DFT results

Task: estimate the r²SCAN+rVV10 result for one H2 molecule in amorphous porous organosilicate (SiCOH) with a 2:3 molar ratio of methyl groups to silicon (Si₂₇C₁₈O₄₅H₅₄ structural model) (guest stationary in the most stable position of one cell, its centre 2.8 Å from the nearest atom of the empty glass, nearest guest–host pair H–H at 2.78 Å) (remark: the glass is a bond-switching model).
Answer: highest harmonic eigenfrequency of the guest with the glass immobilised 4360 cm-1, guest harm. vib. freq. (2nd highest, glass fixed) 190 cm-1, guest harm. vib. freq. (3rd highest, glass fixed) 160 cm-1 and 4th highest harmonic frequency of the guest (host atoms fixed) 140 cm-1

Task: estimate the r²SCAN+rVV10 result for one H2O molecule in organosilicate glass (SiCOH) with CH2 as a quarter of its bridges (modelled as Si32C16O48H32) (at one cell's bottleneck, in a ring of 9 Si, 3 C and 6 O atoms, centred 0.74 Å from the nearest atom of the undisturbed glass, closest contact H to H 1.85 Å, at the transition state) (remark: the glass is a bond-switching model).
Answer: 7th highest harmonic frequency of the guest (host atoms fixed) 190 cm-1 and 8th highest harmonic frequency of the guest (host atoms fixed) 150 cm-1

Q: What does r²SCAN+rVV10 give for one He atom in Ga₂O₃ glass (saddle point at a single cell's diffusion bottleneck, in an Ga5O5 ring, centered 1.43 Å from the closest atom of the guest-free glass, closest contact d(He–O) = 2.12 Å) (remark: a learned potential made the glass; bonds of the glass change)?
A: The highest harmonic eigenfrequency of the guest with the glass immobilised is 630 cm-1 and the guest harm. vib. freq. (2nd highest, glass fixed) is 540 cm-1.

Q: What does r²SCAN+rVV10 give for one Ar atom in compacted SiO₂ glass (saddle point at a single cell's diffusion bottleneck, in an Si10O10 ring, centered 1.99 Å from the closest atom of the guest-free glass, closest contact d(Ar–O) = 2.53 Å) (remark: the glass is a bond-switching model)?
A: The highest harmonic eigenfrequency of the guest with the glass immobilised is 300 cm-1 and the guest harm. vib. freq. (2nd highest, glass fixed) is 170 cm-1.

Q: What does r²SCAN+rVV10 give for one N2 molecule in non-crystalline SiO₂ with 1 mol of OH per 6 mol of Si (simulation cell Si₃₆O₇₅H₆) (saddle point at a single cell's diffusion bottleneck, in an Si7O7 ring, centered 2.01 Å from the closest atom of the guest-free glass, closest contact d(N–O) = 2.50 Å) (remark: the glass is a bond-switching model)?
A: The highest harmonic eigenfrequency of the guest with the glass immobilised is 2490 cm-1, the guest harm. vib. freq. (2nd highest, glass fixed) is 290 cm-1, the guest harm. vib. freq. (3rd highest, glass fixed) is 230 cm-1, the 4th highest harmonic frequency of the guest (host atoms fixed) is 210 cm-1 and the 5th highest harmonic frequency of the guest (host atoms fixed) is 180 cm-1.

Task: estimate the r²SCAN+rVV10 result for one CH4 molecule in a-SiBCN containing 8 at.% H (Si₂₈B₂₄N₅₄C₈H₁₀ cell) (at one cell's bottleneck, in a ring of 3 Si, 4 B, 1 C and 6 N atoms, centred 1.37 Å from the nearest atom of the undisturbed glass, closest contact H to H 1.90 Å, at the transition state) (remark: the glass is a bond-switching model; for the intact gas, which may also react with the glass).
Answer: 7th highest harmonic frequency of the guest (host atoms fixed) 1370 cm-1, 8th highest harmonic frequency of the guest (host atoms fixed) 1370 cm-1, 9th highest harmonic frequency of the guest (host atoms fixed) 1340 cm-1, 10th highest harmonic frequency of the guest (host atoms fixed) 640 cm-1, 11th highest harmonic frequency of the guest (host atoms fixed) 560 cm-1 and 12th highest harmonic frequency of the guest (host atoms fixed) 440 cm-1

Q: What does r²SCAN+rVV10 give for one Cl2 molecule in phosphosilicate glass with one P to eight Si (modelled as Si32P4O74) (at one cell's lowest site, centred 2.92 Å from the nearest atom of the undisturbed glass, closest contact Cl to O 2.89 Å, at rest) (remark: the glass is a bond-switching model)?
A: The highest harmonic eigenfrequency of the guest with the glass immobilised is 550 cm-1, the guest harm. vib. freq. (2nd highest, glass fixed) is 160 cm-1, the guest harm. vib. freq. (3rd highest, glass fixed) is 100 cm-1, the 4th highest harmonic frequency of the guest (host atoms fixed) is 90 cm-1, the 5th highest harmonic frequency of the guest (host atoms fixed) is 60 cm-1 and the 6th highest harmonic frequency of the guest (host atoms fixed) is 60 cm-1.

Q: What does r²SCAN+rVV10 give for one CO2 molecule in amorphous Si:H at 10 at.% H concentration (cell composition H₁₂Si₁₀₈) (solute at rest in its lowest-energy site in one amorphous cell, centred 2.53 Å from the nearest atom of the solute-free host, minimum solute–host separation r(O–H) = 2.52 Å) (remark: a learned potential made the glass; for the intact gas, which may also react with the glass)?
A: The highest harmonic eigenfrequency of the guest with the glass immobilised is 2400 cm-1, the guest harm. vib. freq. (2nd highest, glass fixed) is 1350 cm-1, the guest harm. vib. freq. (3rd highest, glass fixed) is 610 cm-1, the 4th highest harmonic frequency of the guest (host atoms fixed) is 600 cm-1, the 5th highest harmonic frequency of the guest (host atoms fixed) is 140 cm-1 and the 6th highest harmonic frequency of the guest (host atoms fixed) is 100 cm-1.

Task: estimate the r²SCAN+rVV10 result for one CO2 molecule in hydrogenated amorphous silicon-carbon alloy (a-SiC:H) with 42 at.% H (model composition Si₄₀C₄₄H₆₀) (at one cell's bottleneck, in a ring of 9 Si and 9 C atoms, centred 1.19 Å from the nearest atom of the undisturbed glass, closest contact C to H 1.90 Å, at the transition state) (remark: the glass is a bond-switching model; for the intact gas, which may also react with the glass).
Answer: highest harmonic eigenfrequency of the guest with the glass immobilised 2390 cm-1, guest harm. vib. freq. (2nd highest, glass fixed) 1330 cm-1, guest harm. vib. freq. (3rd highest, glass fixed) 580 cm-1, 4th highest harmonic frequency of the guest (host atoms fixed) 530 cm-1, 5th highest harmonic frequency of the guest (host atoms fixed) 300 cm-1 and 6th highest harmonic frequency of the guest (host atoms fixed) 280 cm-1

Q: What does r²SCAN+rVV10 give for one HF molecule in Si₂₂C₂₂O₃₃H₆₆ model of organosilicate glass (SiCOH) with a methyl-to-silicon ratio of 1 (TS geometry at one supercell's bottleneck, centred 1.2 Å from the nearest atom of the empty host, with a closest H–O contact of 1.58 Å) (remark: the glass is a bond-switching model; one of the path's saddles is unconfirmed, so the barrier may be too low; a lower path may be missing)?
A: The highest harmonic eigenfrequency of the guest with the glass immobilised is 3330 cm-1, the guest harm. vib. freq. (2nd highest, glass fixed) is 870 cm-1, the guest harm. vib. freq. (3rd highest, glass fixed) is 750 cm-1, the 4th highest harmonic frequency of the guest (host atoms fixed) is 230 cm-1 and the 5th highest harmonic frequency of the guest (host atoms fixed) is 150 cm-1.

Q: What does r²SCAN+rVV10 give for one N2 molecule in HfO₂ glass (solute at rest in its lowest-energy site in one amorphous cell, centred 1.96 Å from the nearest atom of the solute-free host, minimum solute–host separation r(N–O) = 2.23 Å) (remark: a learned potential made the glass; for the intact gas, which may also react with the glass)?
A: The highest harmonic eigenfrequency of the guest with the glass immobilised is 2470 cm-1, the guest harm. vib. freq. (2nd highest, glass fixed) is 440 cm-1, the guest harm. vib. freq. (3rd highest, glass fixed) is 380 cm-1, the 4th highest harmonic frequency of the guest (host atoms fixed) is 340 cm-1, the 5th highest harmonic frequency of the guest (host atoms fixed) is 270 cm-1 and the 6th highest harmonic frequency of the guest (host atoms fixed) is 220 cm-1.

Task: estimate the r²SCAN+rVV10 result for one HCl molecule in B/P co-doped amorphous silica (3 B and 2 P per 14 Si, Si₂₈B₆P₄O₇₅ supercell) (at the limiting constriction of one cell, ringed by 5 Si, 1 B, 1 P and 7 O atoms, centre 2.17 Å from the nearest atom of the unperturbed matrix, nearest contact H–O at 1.82 Å, in the transition state) (remark: the glass is a bond-switching model; for the intact gas, which may also react with the glass).
Answer: highest harmonic eigenfrequency of the guest with the glass immobilised 2280 cm-1, guest harm. vib. freq. (2nd highest, glass fixed) 750 cm-1, guest harm. vib. freq. (3rd highest, glass fixed) 690 cm-1, 4th highest harmonic frequency of the guest (host atoms fixed) 260 cm-1 and 5th highest harmonic frequency of the guest (host atoms fixed) 210 cm-1

Task: estimate the r²SCAN+rVV10 result for one CH4 molecule in amorphous SiOCN with 11% H (modelled as Si40O40N18C10H14) (at one cell's lowest site, centred 2.94 Å from the nearest atom of the undisturbed glass, closest contact H to H 2.45 Å, at rest) (remark: the glass is a bond-switching model).
Answer: 7th highest harmonic frequency of the guest (host atoms fixed) 1320 cm-1, 8th highest harmonic frequency of the guest (host atoms fixed) 1310 cm-1, 9th highest harmonic frequency of the guest (host atoms fixed) 1300 cm-1, 10th highest harmonic frequency of the guest (host atoms fixed) 160 cm-1, 11th highest harmonic frequency of the guest (host atoms fixed) 140 cm-1 and 12th highest harmonic frequency of the guest (host atoms fixed) 90 cm-1

Q: What does r²SCAN+rVV10 give for one NH3 molecule in hydrogenated amorphous silicon carbonitride (SiCN:H) with 21% H (modelled as Si46N32C26H28) (at one cell's bottleneck, in a ring of 7 Si, 5 C and 2 N atoms, centred 1.05 Å from the nearest atom of the undisturbed glass, closest contact H to H 1.61 Å, at the transition state) (remark: the glass is a bond-switching model; for the intact gas, which may also react with the glass; one of the path's saddles is unconfirmed, so the barrier may be too low; a lower path may be missing)?
A: The 7th highest harmonic frequency of the guest (host atoms fixed) is 670 cm-1, the 8th highest harmonic frequency of the guest (host atoms fixed) is 540 cm-1, the 9th highest harmonic frequency of the guest (host atoms fixed) is 430 cm-1, the 10th highest harmonic frequency of the guest (host atoms fixed) is 320 cm-1 and the 11th highest harmonic frequency of the guest (host atoms fixed) is 280 cm-1.

Q: What does r²SCAN+rVV10 give for one He atom in amorphous Al2SiO5 (at one cell's lowest site, centred 2.62 Å from the nearest atom of the undisturbed glass, closest contact He to O 2.64 Å, at rest) (remark: a learned potential made the glass)?
A: The highest harmonic eigenfrequency of the guest with the glass immobilised is 240 cm-1, the guest harm. vib. freq. (2nd highest, glass fixed) is 190 cm-1 and the guest harm. vib. freq. (3rd highest, glass fixed) is 110 cm-1.

Q: What does r²SCAN+rVV10 give for one NH3 molecule in Si₄O₅N₂ glass (TS geometry at one supercell's bottleneck, centred 2.31 Å from the nearest atom of the empty host, with a closest H–O contact of 1.96 Å) (remark: a learned potential made the glass; one of the path's saddles is unconfirmed, so the barrier may be too low)?
A: The 7th highest harmonic frequency of the guest (host atoms fixed) is 480 cm-1, the 8th highest harmonic frequency of the guest (host atoms fixed) is 320 cm-1, the 9th highest harmonic frequency of the guest (host atoms fixed) is 300 cm-1, the 10th highest harmonic frequency of the guest (host atoms fixed) is 260 cm-1 and the 11th highest harmonic frequency of the guest (host atoms fixed) is 190 cm-1.

Q: What does r²SCAN+rVV10 give for one H2O molecule in SiOₓ (amorphous, x = 1.5, cell formula Si₄₄O₆₆) (saddle point at a single cell's diffusion bottleneck, in an Si6O6 ring, centered 2.13 Å from the closest atom of the guest-free glass, closest contact d(H–O) = 1.79 Å) (remark: the glass is a bond-switching model)?
A: The 7th highest harmonic frequency of the guest (host atoms fixed) is 340 cm-1 and the 8th highest harmonic frequency of the guest (host atoms fixed) is 310 cm-1.

Q: What does r²SCAN+rVV10 give for one H2 molecule in ZrO₂ glass (solute at rest in its lowest-energy site in one amorphous cell, centred 2.45 Å from the nearest atom of the solute-free host, minimum solute–host separation r(H–O) = 2.38 Å) (remark: a learned potential made the glass; for the intact gas, which may also react with the glass)?
A: The highest harmonic eigenfrequency of the guest with the glass immobilised is 4290 cm-1, the guest harm. vib. freq. (2nd highest, glass fixed) is 620 cm-1, the guest harm. vib. freq. (3rd highest, glass fixed) is 560 cm-1, the 4th highest harmonic frequency of the guest (host atoms fixed) is 480 cm-1, the 5th highest harmonic frequency of the guest (host atoms fixed) is 410 cm-1 and the 6th highest harmonic frequency of the guest (host atoms fixed) is 280 cm-1.

Q: What does r²SCAN+rVV10 give for one H2 molecule in Al₂O₃ glass (solute at rest in its lowest-energy site in one amorphous cell, centred 2.56 Å from the nearest atom of the solute-free host, minimum solute–host separation r(H–O) = 2.28 Å) (remark: a learned potential made the glass)?
A: The highest harmonic eigenfrequency of the guest with the glass immobilised is 4330 cm-1, the guest harm. vib. freq. (2nd highest, glass fixed) is 570 cm-1, the guest harm. vib. freq. (3rd highest, glass fixed) is 540 cm-1, the 4th highest harmonic frequency of the guest (host atoms fixed) is 460 cm-1, the 5th highest harmonic frequency of the guest (host atoms fixed) is 370 cm-1 and the 6th highest harmonic frequency of the guest (host atoms fixed) is 280 cm-1.

Q: What does r²SCAN+rVV10 give for one N2 molecule in hydrogen-free a-SiOC containing 9 at.% carbon (Si₄₂C₁₀O₆₄ cell) (solute at rest in its lowest-energy site in one amorphous cell, centred 3.24 Å from the nearest atom of the solute-free host, minimum solute–host separation r(N–O) = 3.20 Å) (remark: the glass is a bond-switching model; for the intact gas, which may also react with the glass)?
A: The highest harmonic eigenfrequency of the guest with the glass immobilised is 2490 cm-1, the guest harm. vib. freq. (2nd highest, glass fixed) is 90 cm-1, the guest harm. vib. freq. (3rd highest, glass fixed) is 60 cm-1, the 4th highest harmonic frequency of the guest (host atoms fixed) is 60 cm-1 and the 5th highest harmonic frequency of the guest (host atoms fixed) is 50 cm-1.

Task: estimate the r²SCAN+rVV10 result for one CO2 molecule in hydrogenated amorphous silicon nitride (SiN:H) with 20% H (modelled as Si44N62H26) (at one cell's lowest site, centred 2.11 Å from the nearest atom of the undisturbed glass, closest contact O to H 2.07 Å, at rest) (remark: the glass is a bond-switching model; for the intact gas, which may also react with the glass).
Answer: highest harmonic eigenfrequency of the guest with the glass immobilised 2400 cm-1, guest harm. vib. freq. (2nd highest, glass fixed) 1350 cm-1, guest harm. vib. freq. (3rd highest, glass fixed) 590 cm-1, 4th highest harmonic frequency of the guest (host atoms fixed) 550 cm-1, 5th highest harmonic frequency of the guest (host atoms fixed) 200 cm-1 and 6th highest harmonic frequency of the guest (host atoms fixed) 170 cm-1

Task: estimate the r²SCAN+rVV10 result for one CH4 molecule in hydrogenated amorphous carbon (a-C:H, 36 at.% H, C₉₆H₅₄ cell) (guest stationary in the most stable position of one cell, its centre 2.8 Å from the nearest atom of the empty glass, nearest guest–host pair H–H at 2.33 Å) (remark: the glass is a bond-switching model).
Answer: 7th highest harmonic frequency of the guest (host atoms fixed) 1320 cm-1, 8th highest harmonic frequency of the guest (host atoms fixed) 1310 cm-1, 9th highest harmonic frequency of the guest (host atoms fixed) 1300 cm-1, 10th highest harmonic frequency of the guest (host atoms fixed) 200 cm-1, 11th highest harmonic frequency of the guest (host atoms fixed) 170 cm-1 and 12th highest harmonic frequency of the guest (host atoms fixed) 160 cm-1

Q: What does r²SCAN+rVV10 give for one HCl molecule in Si₃₀C₁₀O₅₅H₃₀ model of organosilicate glass (SiCOH) with a methyl-to-silicon ratio of 1:3 (in one cell's bottleneck (nearest atom of the empty glass 1.31 Å from its center), at the TS, where the tightest contact is H···H at 2.37 Å) (remark: the glass is a bond-switching model; what the saddle joins is unconfirmed; a lower path may be missing; the top is approximate, as no saddle converged)?
A: The highest harmonic eigenfrequency of the guest with the glass immobilised is 2890 cm-1, the guest harm. vib. freq. (2nd highest, glass fixed) is 330 cm-1, the guest harm. vib. freq. (3rd highest, glass fixed) is 180 cm-1, the 4th highest harmonic frequency of the guest (host atoms fixed) is 160 cm-1 and the 5th highest harmonic frequency of the guest (host atoms fixed) is 90 cm-1.

Task: estimate the r²SCAN+rVV10 result for one NH3 molecule in hydrogenated amorphous silicon carbon nitride (SiCN:H) with 39 at.% H (model composition Si₃₆N₂₂C₂₈H₅₄) (guest stationary in the most stable position of one cell, its centre 2.51 Å from the nearest atom of the empty glass, nearest guest–host pair H–H at 2.26 Å) (remark: the glass is a bond-switching model).
Answer: highest harmonic eigenfrequency of the guest with the glass immobilised 3550 cm-1, guest harm. vib. freq. (2nd highest, glass fixed) 3530 cm-1, guest harm. vib. freq. (3rd highest, glass fixed) 3410 cm-1, 4th highest harmonic frequency of the guest (host atoms fixed) 1640 cm-1, 5th highest harmonic frequency of the guest (host atoms fixed) 1630 cm-1 and 6th highest harmonic frequency of the guest (host atoms fixed) 1070 cm-1

Task: estimate the r²SCAN+rVV10 result for one Kr atom in AlN glass (saddle-point configuration in one cell's bottleneck window, ringed by 6 Al and 6 N, centered 1.61 Å from the nearest glass atom before guest insertion, minimum Kr–Al separation 2.47 Å) (remark: a learned potential made the glass; bonds of the glass change; a lower path may be missing).
Answer: highest harmonic eigenfrequency of the guest with the glass immobilised 220 cm-1 and guest harm. vib. freq. (2nd highest, glass fixed) 200 cm-1